Simulation summary

With HSE12s, we obtain for Mo3Cu in P2/m a density of states within about 0.2 eV of the Fermi energy of 0.540 states/eV per atom and a mean magnitude of the group velocity on the Fermi surface of 4.882 10⁵ m/s.
Calculations on Hf2WTiSi4 in Pmm2 with r²SCAN yield a density of states within about 0.2 eV of the Fermi energy of 0.525 states/eV per atom.
Calculations on WRuIrRh in Pmmm with r²SCAN yield a density of states within about 0.2 eV of the Fermi energy of 0.434 states/eV per atom, a mean magnitude of the group velocity on the Fermi surface of 5.920 10⁵ m/s, an intraband plasma frequency ωp (isotropic average) of 5.750 eV and a mean ρ0 × λ over crystal directions of 10.81 10⁻¹⁶ Ω m².
With GGA-PBEsol, we obtain for Mg4Pt3AuGa2 in C2 (+2% biaxial strain in the (001) plane) a density of states within about 0.2 eV of the Fermi energy of 0.308 states/eV per atom, a total energy per atom referenced to zero strain of 7.225 meV atom⁻¹ and an average in-plane normal stress (+ tensile, − compressive) of 3.284 GPa.
Calculations on YRu2Ga2B in P4/mmm with r²SCAN yield a density of states within about 0.2 eV of the Fermi energy of 0.302 states/eV per atom, an intraband plasma frequency ωp (isotropic average) of 3.352 eV, a Drude plasma frequency for light polarized in the basal plane of 3.330 eV, a free-carrier plasma energy in the c direction of 3.396 eV, a mean ρ0 × λ over crystal directions of 23.11 10⁻¹⁶ Ω m² and a basal-plane resistivity scaling figure of merit (ρ0λ) of 21.36 10⁻¹⁶ Ω m².
With LAK, we obtain for AuSb in I4/mmm a density of states within about 0.2 eV of the Fermi energy of 0.426 states/eV per atom and a mean magnitude of the group velocity on the Fermi surface of 10.57 10⁵ m/s.
Calculations on TiNb2Ru3 in P4/mmm with HSE yield a density of states within about 0.2 eV of the Fermi energy of 0.726 states/eV per atom.
With HSE, we obtain for Mo4WRu3 in I4/mmm a density of states within about 0.2 eV of the Fermi energy of 0.968 states/eV per atom.